DFT results

Formula & Case & Functional & Remark & Result \\
\hline
non-crystalline In-Zn oxide of metal composition In:Zn = 1:1 & O atom (bonded to 1 In and 3 Zn; 3.57 Å from the defect) at interstitial H (charge +1; as a hydroxyl; nearest metals Zn at 2.3 Å, Zn at 2.5 Å, In at 2.6 Å, Zn at 2.9 Å and In at 2.9 Å) & DFT (r2SCAN) & not checked against measurements; a learned potential made the glass; without the cell's charged background, about 0.2 eV higher per unit of positive charge; with the core hole its sign may differ & initial-state O 1s core-level binding energy shift relative to the O average in the defect-free film 0.18 eV; defect-induced initial-state shift in the O 1s binding energy of the same atom 0.12 eV \\
a-InGaZnO$_4$ at a low density of 4.75 g/cm³ & O atom (bonded to 2 In and 1 Ga; 3.98 Å from the defect) at interstitial H (charge +1; as a hydroxyl; nearest metals Zn at 2.4 Å, Ga at 2.5 Å, Ga at 2.6 Å, In at 2.8 Å and In at 3.0 Å) & DFT (r2SCAN) & not checked against measurements; a learned potential made the glass; includes a lasting rearrangement of the glass; without the cell's charged background, about 0.2 eV higher per unit of positive charge; with the core hole its sign may differ & initial-state O 1s core-level binding energy shift relative to the O average in the defect-free film -0.31 eV; defect-induced initial-state shift in the O 1s binding energy of the same atom 0.03 eV \\
amorphous phase of In-Ga-Zn-O with 1:3:6 cation stoichiometry & O atom (bonded to 2 In and 2 Zn; 3.20 Å from the defect) at interstitial H (charge -1; as a hydroxyl; nearest metals Zn at 2.4 Å, Ga at 2.4 Å, Zn at 2.6 Å, Ga at 2.9 Å and Zn at 3.2 Å) & DFT (r2SCAN) & not checked against measurements; a learned potential made the glass; it may ionize in a larger cell; metals trap two of the electrons, and in HSE06 such forms are almost never as stable as charge +1; without the cell's charged background, about 0.2 eV higher per unit of positive charge; with the core hole its sign may differ & initial-state O 1s core-level binding energy shift relative to the O average in the defect-free film -0.27 eV; defect-induced initial-state shift in the O 1s binding energy of the same atom -0.15 eV \\
amorphous phase of In-Ga-Zn-O with 4:1:1 cation stoichiometry & O atom (bonded to 3 In; 3.01 Å from the defect) at an O vacancy holding one H (charge -1; as H on metal; the missing O was bonded to 3 In and 1 Zn; nearest metals Zn at 1.6 Å, In at 2.1 Å, In at 2.2 Å, In at 3.6 Å and In at 3.7 Å) & DFT (r2SCAN) & not checked against measurements; a learned potential made the glass; it may ionize in a larger cell; metals trap two of the electrons, and in HSE06 such forms are almost never as stable as charge +1; includes a lasting rearrangement of the glass; without the cell's charged background, about 0.2 eV higher per unit of positive charge; with the core hole its sign may differ & initial-state O 1s core-level binding energy shift relative to the O average in the defect-free film -0.53 eV; defect-induced initial-state shift in the O 1s binding energy of the same atom 0.26 eV \\
non-crystalline Ga-Zn oxide of metal composition Ga:Zn = 2:1 & O atom (bonded to 2 Ga and 1 Zn; 2.53 Å from the defect) at interstitial H (charge +1; as a hydroxyl; nearest metals Ga at 2.4 Å, Zn at 2.5 Å, Zn at 2.5 Å, Ga at 2.7 Å and Ga at 2.8 Å) & DFT (r2SCAN) & not checked against measurements; a learned potential made the glass; without the cell's charged background, about 0.2 eV higher per unit of positive charge; with the core hole its sign may differ & initial-state O 1s core-level binding energy shift relative to the O average in the defect-free film 0.19 eV; defect-induced initial-state shift in the O 1s binding energy of the same atom 0.19 eV \\
non-crystalline In-Ga oxide of metal composition In:Ga = 1:5 & O atom (bonded to 2 In and 1 Ga; 3.69 Å from the defect) at an O vacancy (charge +2; the missing O was bonded to 1 In and 3 Ga; nearest metals In at 2.0 Å, Ga at 2.2 Å, Ga at 2.4 Å, Ga at 2.8 Å and Ga at 3.3 Å) & DFT (r2SCAN) & not checked against measurements; a learned potential made the glass; includes a lasting rearrangement of the glass; without the cell's charged background, about 0.2 eV higher per unit of positive charge; with the core hole its sign may differ & initial-state O 1s core-level binding energy shift relative to the O average in the defect-free film -0.23 eV; defect-induced initial-state shift in the O 1s binding energy of the same atom 0.11 eV \\
non-crystalline In-Ga oxide of metal composition In:Ga = 2:1 & O atom (bonded to 2 In and 2 Ga; to 1 In and 2 Ga without the defect; 2.58 Å from the defect) at an O vacancy holding one H (charge -1; as H on metal; the missing O was bonded to 3 In and 1 Ga; nearest metals In at 1.7 Å, Ga at 2.2 Å, In at 2.2 Å, Ga at 2.5 Å and Ga at 3.5 Å) & DFT (r2SCAN) & not checked against measurements; a learned potential made the glass; metals trap two of the electrons, and in HSE06 such forms are almost never as stable as charge +1; without the cell's charged background, about 0.2 eV higher per unit of positive charge; with the core hole its sign may differ & initial-state O 1s core-level binding energy shift relative to the O average in the defect-free film 0.59 eV; defect-induced initial-state shift in the O 1s binding energy of the same atom 0.43 eV \\
amorphous In-Ga-Zn oxide (In:Ga:Zn = 5:1:6) & O atom (bonded to 2 In, 1 Ga and 1 Zn; 3.56 Å from the defect) at interstitial H (charge +1; as a hydroxyl; nearest metals Zn at 2.6 Å, Ga at 2.7 Å, Zn at 2.8 Å, Zn at 2.8 Å and In at 2.9 Å) & DFT (r2SCAN) & not checked against measurements; a learned potential made the glass; without the cell's charged background, about 0.2 eV higher per unit of positive charge; with the core hole its sign may differ & initial-state O 1s core-level binding energy shift relative to the O average in the defect-free film 0.72 eV; defect-induced initial-state shift in the O 1s binding energy of the same atom 0.36 eV \\
non-crystalline In-Zn oxide of metal composition In:Zn = 1:3 & O atom (bonded to 2 In and 2 Zn; 3.35 Å from the defect) (the lower in shift of 2 such) at interstitial H (charge -1; as a hydroxyl; nearest metals Zn at 2.3 Å, Zn at 2.4 Å, In at 2.7 Å, Zn at 2.7 Å and Zn at 2.8 Å) & DFT (r2SCAN) & not checked against measurements; a learned potential made the glass; it may ionize in a larger cell; metals trap two of the electrons, and in HSE06 such forms are almost never as stable as charge +1; without the cell's charged background, about 0.2 eV higher per unit of positive charge; with the core hole its sign may differ & initial-state O 1s core-level binding energy shift relative to the O average in the defect-free film -0.53 eV; defect-induced initial-state shift in the O 1s binding energy of the same atom -0.61 eV \\
non-crystalline In-Zn oxide of metal composition In:Zn = 2:1 & O atom (bonded to 4 In; 3.28 Å from the defect) at interstitial H (charge +1; as a hydroxyl; nearest metals In at 2.6 Å, Zn at 2.6 Å, In at 2.7 Å, In at 3.1 Å and In at 3.2 Å) & DFT (r2SCAN) & not checked against measurements; a learned potential made the glass; includes a lasting rearrangement of the glass; without the cell's charged background, about 0.2 eV higher per unit of positive charge; with the core hole its sign may differ & initial-state O 1s core-level binding energy shift relative to the O average in the defect-free film -0.04 eV; defect-induced initial-state shift in the O 1s binding energy of the same atom -0.17 eV \\
a-Ga$_2$O$_3$ & O atom (bonded to 3 Ga; 2.59 Å from the defect) at an O vacancy holding two H (charge 0; as two H on metals; the missing O was bonded to 3 Ga; nearest metals Ga at 1.6 Å, Ga at 1.8 Å, Ga at 2.7 Å, Ga at 2.8 Å and Ga at 3.4 Å) & DFT (r2SCAN) & not checked against measurements; a learned potential made the glass; with the core hole its sign may differ & initial-state O 1s core-level binding energy shift relative to the O average in the defect-free film -0.19 eV; defect-induced initial-state shift in the O 1s binding energy of the same atom -0.21 eV \\
amorphous In-Ga-Zn oxide (In:Ga:Zn = 1:1:2) & O atom (neighbours Zn at 1.84 Å (which has 3 O), Zn at 1.95 Å (4 O), Zn at 2.16 Å (5 O), In at 2.21 Å (6 O)), defect-free, quenched sample 1 & DFT (r2SCAN) & not checked against measurements; a learned potential made the glass & initial-state O 1s core-level binding energy shift relative to the O average in the defect-free film -0.35 eV \\
amorphous phase of In-Ga-Zn-O with 10:1:1 cation stoichiometry & O atom (bonded to 3 In and 1 Zn; 3.86 Å from the defect) at interstitial H (charge +1; as a hydroxyl; nearest metals In at 2.6 Å, In at 2.7 Å, In at 2.7 Å, Ga at 2.9 Å and In at 3.0 Å) & DFT (r2SCAN) & not checked against measurements; a learned potential made the glass; without the cell's charged background, about 0.2 eV higher per unit of positive charge; with the core hole its sign may differ & initial-state O 1s core-level binding energy shift relative to the O average in the defect-free film -0.25 eV; defect-induced initial-state shift in the O 1s binding energy of the same atom -0.03 eV \\
amorphous phase of In-Ga-Zn-O with 2:1:1 cation stoichiometry & O atom (bonded to 3 Ga; 3.35 Å from the defect) at an O vacancy (charge 0; the missing O was bonded to 2 In, 1 Ga and 1 Zn; nearest metals Ga at 1.7 Å, In at 2.0 Å, In at 2.2 Å, Zn at 2.2 Å and Zn at 3.1 Å) & DFT (r2SCAN) & not checked against measurements; a learned potential made the glass; it may ionize in a larger cell; with the core hole its sign may differ & initial-state O 1s core-level binding energy shift relative to the O average in the defect-free film 0.07 eV; defect-induced initial-state shift in the O 1s binding energy of the same atom -0.05 eV \\
non-crystalline Ga-Zn oxide of metal composition Ga:Zn = 1:1 & O atom (bonded to 2 Ga and 1 Zn; 3.30 Å from the defect) at interstitial H (charge -1; as a hydroxyl; nearest metals Ga at 2.2 Å, Ga at 2.4 Å, Zn at 2.4 Å, Zn at 2.6 Å and Zn at 2.7 Å) & DFT (r2SCAN) & not checked against measurements; a learned potential made the glass; metals trap two of the electrons, and in HSE06 such forms are almost never as stable as charge +1; includes a lasting rearrangement of the glass; without the cell's charged background, about 0.2 eV higher per unit of positive charge; with the core hole its sign may differ & initial-state O 1s core-level binding energy shift relative to the O average in the defect-free film 0.09 eV; defect-induced initial-state shift in the O 1s binding energy of the same atom 0.01 eV \\
amorphous In-Zn oxide (In:Zn = 5:1) & O atom (bonded to 3 In; 2.73 Å from the defect) at an O vacancy holding one H (charge +1; as H on metal; the missing O was bonded to 3 In; nearest metals In at 2.1 Å, In at 2.3 Å, In at 2.5 Å, In at 3.1 Å and In at 3.2 Å) & DFT (r2SCAN) & not checked against measurements; a learned potential made the glass; without the cell's charged background, about 0.2 eV higher per unit of positive charge; with the core hole its sign may differ & initial-state O 1s core-level binding energy shift relative to the O average in the defect-free film -0.14 eV; defect-induced initial-state shift in the O 1s binding energy of the same atom 0.21 eV \\
amorphous phase of In-Ga-Zn-O with 2:2:1 cation stoichiometry & O atom (bonded to 3 Ga; 3.83 Å from the defect) at interstitial H (charge -1; as a hydroxyl; nearest metals Zn at 2.3 Å, Ga at 2.4 Å, Ga at 2.4 Å, In at 2.8 Å and In at 2.9 Å) & DFT (r2SCAN) & not checked against measurements; a learned potential made the glass; it may ionize in a larger cell; metals trap two of the electrons, and in HSE06 such forms are almost never as stable as charge +1; without the cell's charged background, about 0.2 eV higher per unit of positive charge; with the core hole its sign may differ & initial-state O 1s core-level binding energy shift relative to the O average in the defect-free film 0.25 eV; defect-induced initial-state shift in the O 1s binding energy of the same atom -0.26 eV \\
amorphous phase of In-Ga-Zn-O with 3:1:1 cation stoichiometry & O atom (bonded to 2 In and 1 Ga; 3.39 Å from the defect) at interstitial H (charge -1; as a hydroxyl; nearest metals In at 2.7 Å, In at 2.7 Å, In at 2.9 Å, In at 3.0 Å and Ga at 3.0 Å) & DFT (r2SCAN) & not checked against measurements; a learned potential made the glass; metals trap two of the electrons, and in HSE06 such forms are almost never as stable as charge +1; without the cell's charged background, about 0.2 eV higher per unit of positive charge; with the core hole its sign may differ & initial-state O 1s core-level binding energy shift relative to the O average in the defect-free film 0.10 eV; defect-induced initial-state shift in the O 1s binding energy of the same atom 0.04 eV \\
non-crystalline In-Ga oxide of metal composition In:Ga = 3:1 & O atom (bonded to 2 In and 1 Ga; 3.46 Å from the defect) at an O vacancy (charge 0; the missing O was bonded to 1 In and 2 Ga; nearest metals Ga at 1.6 Å, Ga at 1.9 Å, In at 2.0 Å, Ga at 3.2 Å and In at 3.2 Å) & DFT (r2SCAN) & not checked against measurements; a learned potential made the glass; with the core hole its sign may differ & initial-state O 1s core-level binding energy shift relative to the O average in the defect-free film -0.12 eV; defect-induced initial-state shift in the O 1s binding energy of the same atom -0.03 eV \\
amorphous phase of In-Ga-Zn-O with 2:1:2 cation stoichiometry & O atom (bonded to 1 In and 2 Ga; 3.26 Å from the defect) at an O vacancy holding two H (charge +2; as one H on metal and a hydroxyl; the missing O was bonded to 2 In, 1 Ga and 1 Zn; nearest metals Zn at 1.9 Å, In at 2.2 Å, Ga at 2.4 Å, In at 2.6 Å and Zn at 3.2 Å) & DFT (r2SCAN) & not checked against measurements; a learned potential made the glass; without the cell's charged background, about 0.2 eV higher per unit of positive charge; with the core hole its sign may differ & initial-state O 1s core-level binding energy shift relative to the O average in the defect-free film 0.24 eV; defect-induced initial-state shift in the O 1s binding energy of the same atom 0.09 eV \\
non-crystalline In-Ga oxide of metal composition In:Ga = 1:1 & O atom (bonded to 2 In and 1 Ga; 3.41 Å from the defect) at an O vacancy holding one H (charge -1; as H on metal; the missing O was bonded to 1 In and 2 Ga; nearest metals In at 1.5 Å, Ga at 1.7 Å, Ga at 2.7 Å, Ga at 3.5 Å and In at 3.7 Å) & DFT (r2SCAN) & not checked against measurements; a learned potential made the glass; metals trap two of the electrons, and in HSE06 such forms are almost never as stable as charge +1; without the cell's charged background, about 0.2 eV higher per unit of positive charge; with the core hole its sign may differ & initial-state O 1s core-level binding energy shift relative to the O average in the defect-free film -0.42 eV; defect-induced initial-state shift in the O 1s binding energy of the same atom 0.13 eV \\
non-crystalline In-Zn oxide of metal composition In:Zn = 1:5 & O atom (bonded to 1 In and 3 Zn; 2.85 Å from the defect) at an O vacancy (charge 0; the missing O was bonded to 4 Zn; nearest metals Zn at 1.5 Å, Zn at 1.8 Å, Zn at 2.0 Å, Zn at 2.4 Å and Zn at 3.2 Å) & DFT (r2SCAN) & not checked against measurements; a learned potential made the glass; with the core hole its sign may differ & initial-state O 1s core-level binding energy shift relative to the O average in the defect-free film 0.60 eV; defect-induced initial-state shift in the O 1s binding energy of the same atom -0.05 eV \\
amorphous phase of In-Ga-Zn-O with 3:1:2 cation stoichiometry & O atom (bonded to 2 In and 1 Ga; 3.46 Å from the defect) at an O vacancy (charge 0; the missing O was bonded to 1 In, 1 Ga and 2 Zn; nearest metals Ga at 1.7 Å, In at 1.9 Å, Zn at 2.4 Å, Zn at 2.9 Å and Zn at 2.9 Å) & DFT (r2SCAN) & not checked against measurements; a learned potential made the glass; includes a lasting rearrangement of the glass; with the core hole its sign may differ & initial-state O 1s core-level binding energy shift relative to the O average in the defect-free film 0.15 eV; defect-induced initial-state shift in the O 1s binding energy of the same atom -0.05 eV \\
amorphous Ga-Zn oxide (Ga:Zn = 5:1) & O atom (bonded to 3 Ga; 3.87 Å from the defect) (the lower in shift of 2 such) at an O vacancy holding two H (charge +2; as one H on metal and a hydroxyl; the missing O was bonded to 3 Ga; nearest metals Ga at 1.8 Å, Ga at 1.9 Å, Ga at 2.2 Å, Ga at 3.4 Å and Ga at 3.7 Å) & DFT (r2SCAN) & not checked against measurements; a learned potential made the glass; without the cell's charged background, about 0.2 eV higher per unit of positive charge; with the core hole its sign may differ & initial-state O 1s core-level binding energy shift relative to the O average in the defect-free film -0.33 eV; defect-induced initial-state shift in the O 1s binding energy of the same atom 0.24 eV \\
non-crystalline Ga-Zn oxide of metal composition Ga:Zn = 1:5 & O atom (neighbours Zn at 1.95 Å (which has 4 O), Zn at 1.95 Å (4 O), Ga at 2.08 Å (4 O), Zn at 2.11 Å (5 O); 3.87 Å from the defect) at an O vacancy holding one H (charge -1; as H on metal; the missing O was bonded to 1 Ga and 3 Zn; nearest metals Zn at 1.4 Å, Zn at 1.9 Å, Zn at 2.0 Å, Ga at 2.3 Å and Zn at 3.3 Å) & DFT (r2SCAN) & not checked against measurements; a learned potential made the glass; it may ionize in a larger cell; metals trap two of the electrons, and in HSE06 such forms are almost never as stable as charge +1; without the cell's charged background, about 0.2 eV higher per unit of positive charge; with the core hole its sign may differ & initial-state O 1s core-level binding energy shift relative to the O average in the defect-free film -0.73 eV; defect-induced initial-state shift in the O 1s binding energy of the same atom -0.99 eV \\
amorphous In-Ga-Zn oxide (In:Ga:Zn = 5:1:3) & O atom (bonded to 2 In and 1 Ga; 3.14 Å from the defect) at interstitial H (charge -1; as H on metal; nearest metals In at 1.8 Å, Zn at 1.9 Å, In at 2.3 Å, Ga at 2.5 Å and Zn at 3.4 Å) & DFT (r2SCAN) & not checked against measurements; a learned potential made the glass; usually not the lowest form at this charge; without the cell's charged background, about 0.2 eV higher per unit of positive charge; with the core hole its sign may differ & initial-state O 1s core-level binding energy shift relative to the O average in the defect-free film 0.14 eV; defect-induced initial-state shift in the O 1s binding energy of the same atom -0.07 eV \\
amorphous phase of In-Ga-Zn-O with 4:2:3 cation stoichiometry & O atom (bonded to 1 In, 1 Ga and 1 Zn; 3.03 Å from the defect) at an O vacancy holding one H (charge -1; as H on metal; the missing O was bonded to 3 In and 1 Zn; nearest metals In at 2.2 Å, In at 2.2 Å, Zn at 2.3 Å, In at 2.3 Å and Ga at 3.2 Å) & DFT (r2SCAN) & not checked against measurements; a learned potential made the glass; it may ionize in a larger cell; metals trap two of the electrons, and in HSE06 such forms are almost never as stable as charge +1; without the cell's charged background, about 0.2 eV higher per unit of positive charge; with the core hole its sign may differ & initial-state O 1s core-level binding energy shift relative to the O average in the defect-free film 0.16 eV; defect-induced initial-state shift in the O 1s binding energy of the same atom 0.05 eV \\
amorphous Ga-Zn oxide (Ga:Zn = 1:2) & O atom (bonded to 1 Ga and 3 Zn; 3.83 Å from the defect) at interstitial H (charge +1; as a hydroxyl; nearest metals Ga at 2.4 Å, Zn at 2.4 Å, Zn at 2.4 Å, Zn at 2.7 Å and Zn at 2.9 Å) & DFT (r2SCAN) & not checked against measurements; a learned potential made the glass; includes a lasting rearrangement of the glass; without the cell's charged background, about 0.2 eV higher per unit of positive charge; with the core hole its sign may differ & initial-state O 1s core-level binding energy shift relative to the O average in the defect-free film 0.85 eV; defect-induced initial-state shift in the O 1s binding energy of the same atom 0.18 eV \\